Simulation summary

With G0W0 with spin-orbit coupling, we obtain for tetragonal S2 Se1 Sr1 (P-421m) a calculated band gap of 2.71 eV.
Calculations on Lu3RhO6 (P21/c) with r²SCAN+rVV10 yield a crystal density of 10.01 g cm⁻³, an energy above the lowest-energy combination of other phases of 88 meV per atom and a cohesive energy of 6.73 eV/atom.
With DFT-r2SCAN, we obtain for orthorhombic Ba2 Sc2 Se5 (Cmc21) a formation energy from the elements of -2.13 eV/atom.
Calculations on monoclinic F5 Sb2 (C2) with r²SCAN+rVV10 yield a crystal density of 4.96 g cm⁻³, an energy above the lowest-energy combination of other phases of 14 meV per atom and a cohesive energy of 3.81 eV/atom.
With PBEsol+DMFT at 600 K with J = 0.4 eV and a fixed double counting, paramagnetic, we obtain for hexagonal Fe3 Mo2 W2 (P6/mmm) (j: 0.4, double counting: fixed, bands: pbesol, kelvin: 600) a DMFT gap in the paramagnetic phase of 0.0 eV, a DMFT mass enhancement of 1.46, a DMFT-calculated electronic heat capacity coefficient per f.u. of 41.2 mJ/(mol K²), a max. long-lived local moment mz (DMFT, PM phase) of 0.38 μ_B and a largest equal-time local moment ⟨m_z²⟩^(1/2) from dynamical mean-field theory (DMFT) of 1.71 μ_B.
Calculations on Ti2TcO6 (Pnnm) with DFT-r2SCAN yield a magnetic moment of 0.00 μB/atom.
Calculations on triclinic Cu2 O6 W1 (P1) with DFT-r2SCAN yield a V/N of 12.2 Å3/atom.
With r²SCAN+rVV10, we obtain for Si2O3NH (P21) an incompressibility of 28 GPa.